[AM05] monoclinic ordered Cd0.4Zn0.6S0.4Se0.6 (space group No. 8), neutral Zn vacancy (next to 3 S and 1 Se), supercell size: 30 atoms (remark: doubtful: the moment doesn't fit the electron count, so bands are partly filled on this k-mesh): total spin moment per cell = 0.625 μ_B, max. atomic spin moment m_s = 0.091 μ_B
[r2SCAN meta-GGA] orthorhombic nickel(II) selenate (space group No. 63), Nb atom occupying a Se lattice site, 1 out of 6 (remark: doubtful: the moment doesn't fit the electron count, so bands are partly filled on this k-mesh): total spin moment per cell = 11.15 μ_B, max. atomic spin moment m_s = 1.682 μ_B
[HSE06 hybrid DFT] Ag2NiCr2Se6 (space group C2/m), neutral Ag-on-Cr antisite, 33-atom cell: total spin moment per cell = 2.291 μ_B, max. atomic spin moment m_s = 3.107 μ_B
[AM05] hexagonal Mn6Co6WGe5 (space group No. 189), mid pair (remark: doubtful: the cell, or its vacuum, may be too small for this result): total spin moment per cell = 25.61 μ_B
[HSE06 hybrid DFT] stannite Cu2CdSiTe4, As atom occupying a Cd lattice site, 1 out of 4 (remark: doubtful): total spin moment per cell = 0.500 μ_B, max. atomic spin moment m_s = 0.138 μ_B
[r2SCAN meta-GGA] indium sulphide, Br atom occupying a S lattice site (site 3 of 3) in a sheet, 1 out of 12 (remark: doubtful): total spin moment per cell = 0.333 μ_B, max. atomic spin moment m_s = 0.071 μ_B
[EV93] hexagonal RaIn2P2 (space group No. 194), neutral Ra vacancy, supercell size: 30 atoms (remark: doubtful): total spin moment per cell = 0.445 μ_B, max. atomic spin moment m_s = 0.010 μ_B
[optB88-vdW] orthorhombic HfSnO4 (space group No. 65), Bi atom occupying a Sn lattice site, 1 out of 8: total spin moment per cell = 0.924 μ_B, max. atomic spin moment m_s = 0.164 μ_B
[mBEEF] cubic trimagnesium dinitride (space group No. 206), Ge atom occupying a N lattice site (site 2 of 2), 1 out of 16: total spin moment per cell = 0.998 μ_B, max. atomic spin moment m_s = 0.305 μ_B
[r²SCAN+D3(BJ)] rhombohedral Zn7S4Se3 (space group No. 160), P atom occupying a S lattice site (site 1 of 4), 25% P substitution (remark: doubtful): total spin moment per cell = 0.082 μ_B, max. atomic spin moment m_s = 0.044 μ_B
[r²SCAN+rVV10] orthorhombic Cu3VSe2Te2 (space group No. 35), neutral antisite Cu on the Te sublattice, supercell size: 32 atoms: total spin moment per cell = 1 μ_B, max. atomic spin moment m_s = 0.943 μ_B
[DFT-LDA] hexagonal ordered GaSe0.25S0.75 (space group No. 187), Ge atom occupying a Ga lattice site (site 4 of 4), 1 out of 24 (remark: doubtful): total spin moment per cell = 0.246 μ_B, max. atomic spin moment m_s = 0.035 μ_B
[DFT (PBEsol)] ilmenite LN, Re atom occupying a Nb lattice site, 1 out of 8: total spin moment per cell = 2 μ_B, max. atomic spin moment m_s = 0.901 μ_B
[vdW-DF2] trigonal K2PtC6N6 (space group No. 162), Ga atom occupying a C lattice site, 1 out of 18: total spin moment per cell = 1 μ_B, max. atomic spin moment m_s = 0.564 μ_B
[r²SCAN+rVV10] monoclinic FeZrBr6 (space group No. 12), Te atom occupying a Br lattice site (site 2 of 2), 1 out of 24: total spin moment per cell = 1.001 μ_B
[LAK] akimotoite (MgSiO3) (space group R-3), Co substituting for Mg, 1 in 8: total spin moment per cell = 2.999 μ_B, max. atomic spin moment m_s = 2.692 μ_B
[DFT (PBEsol)] MgZn2S3 (space group Pmn21), Sb substituting for S (next to 1 Mg and 3 Zn), 1 in 12 (remark: doubtful): total spin moment per cell = 0.333 μ_B, max. atomic spin moment m_s = 0.076 μ_B
[DFT (PBEsol)] cubic RbK2Bi (space group No. 225), neutral Rb vacancy, supercell size: 32 atoms (remark: doubtful): total spin moment per cell = 0.370 μ_B, max. atomic spin moment m_s = 0.023 μ_B
[r²SCAN+rVV10] monoclinic Cs2Au2SnS4 (space group No. 15), Bi atom occupying a Sn lattice site, 1 out of 4: total spin moment per cell = 1 μ_B, max. atomic spin moment m_s = 0.158 μ_B
[DFT (PBEsol)] baddeleyite-type titania, As atom occupying a Ti lattice site, 12.5% As substitution (remark: doubtful): total spin moment per cell = 0.394 μ_B, max. atomic spin moment m_s = 0.059 μ_B
[r²SCAN+rVV10] In3Ga3AlAs7 (space group Cm), Fe substituting for Ga (site 2 of 3), 1 in 9: total spin moment per cell = 5 μ_B, max. atomic spin moment m_s = 3.587 μ_B
[mBEEF] AgFeZr2F11 (space group C2/m), Sc substituting for Zr, 1 in 4: total spin moment per cell = 9 μ_B, max. atomic spin moment m_s = 4.089 μ_B
[r²SCAN-L] Cs2TlTiCl6 (space group Fm-3m), Pt substituting for Ti, 1 in 4 (remark: doubtful: the cell's symmetry or starting geometry may have kept it from a lower structure): total spin moment per cell = 4 μ_B, max. atomic spin moment m_s = 0.798 μ_B
[r2SCAN meta-GGA] triclinic AgZn3GaS5 (space group No. 1), Tl atom occupying a Zn lattice site (site 4 of 6), 1 out of 12: total spin moment per cell = 1 μ_B, max. atomic spin moment m_s = 0.206 μ_B